According to HSE06 with spin–orbit coupling, BaYAuTeSe$_2$ in Cmcm has a Seebeck coefficient at zero doping and T = 900 K of 121 uV/K. At the r2SCAN with spin–orbit coupling level, Cu$_2$ZnSiTe$_2$Se$_2$ in C2 (remark: The undoped crystal's own electrons and holes change the coefficient by 10 μV/K or more up to 10¹⁸ per cm³ at 600 K and up to 10¹⁹ at 900 K, and the second set's often at heavier doping and lower temperature too. Those values, of which some even have their sign reversed, hang on the gap, and on giving electrons and holes the same relaxation time. r2SCAN usually makes a gap too narrow. HSE06 gives these bands a gap of 1.24 eV) shows a Seebeck coefficient at zero doping and T = 600 K of -354 uV/K and a Seebeck coefficient at zero doping and T = 900 K of -237 uV/K.